First-principles data

crystal	symmetry	functional	result
Sr2MgAsP	Cmc21	r²SCAN+rVV10	mean Bader basin volume V_Bader of Sr 20.6 Å^3; mean Bader basin volume V_Bader of Mg 7.0 Å^3; mean Bader basin volume V_Bader of As 48.4 Å^3; mean Bader basin volume V_Bader of P 40.8 Å^3
Ca2LuRuO6	P21/c	r2SCAN	mean Bader basin volume V_Bader of Ca 11.7 Å^3; mean Bader basin volume V_Bader of Lu 11.4 Å^3; mean Bader basin volume V_Bader of Ru 9.7 Å^3; mean Bader basin volume V_Bader of O 13.3 Å^3
Cs2LiCuCl4	Fddd	r²SCAN+rVV10	mean Bader basin volume V_Bader of Cs 37.6 Å^3; mean Bader basin volume V_Bader of Li 3.4 Å^3; mean Bader basin volume V_Bader of Cu 14.6 Å^3; mean Bader basin volume V_Bader of Cl 33.2 Å^3
TiGeVO6	P42nm	r²SCAN+U	mean Bader basin volume V_Bader of Ti 6.8 Å^3; mean Bader basin volume V_Bader of Ge 6.0 Å^3; mean Bader basin volume V_Bader of V 6.8 Å^3; mean Bader basin volume V_Bader of O 11.5 Å^3